First-principles data

Calculations on UIrGe2 (Immm) with r2SCAN meta-GGA yield a magnetization M of 0.00 μB/atom.

With r2SCAN meta-GGA, we obtain for Ag(i) in Ba2Mg(PO4)2 (P2_1/c) a single-atom silver binding energy in the host of -3.30 eV, a relaxation volume of one Ag interstitial of 16.3 Å^3 and a change in the cell's net magnetic moment due to a single silver interstitial of 1 μB.

With HSE06 hybrid DFT, we obtain for MnTe7S8O32 (P1) (remark: the magnetic order is undecided) a max. atomic moment of 2.49 μB and a magnetization of 0.05 T.

Calculations on Ag2HgGeS4 (Pc) with r2SCAN+rVV10 yield a formation enthalpy of -0.29 eV per atom.